Computed values

compound  method  remark  nearest-neighbour Cr–S distance in charge state +1 [angstrom]  Bader (QTAIM) charge of the Cr atom, q = +1 [e]  nearest-neighbour Cr–S distance in charge state 0 [angstrom]  Bader (QTAIM) charge of the Cr atom, q = 0 [e]  nearest-neighbour Cr–S distance in charge state -1 [angstrom]  Bader (QTAIM) charge of the Cr atom, q = -1 [e]
Cr on Mo's site in free-standing monolayer 2H-MoS2  DFT-HSE06  such sites, shapes and spins missed their lab check  2.32  1.23  2.33  1.22  2.30  1.25